Computed values

zinc-blende ZnS in F-43m, #216, Cd dopant on a Zn site; DD-RSH-CAM; shortest Cd–S bond length, q = 0 2.45 Å; Δr(Cd) from the lattice site, q = 0 0.03 Å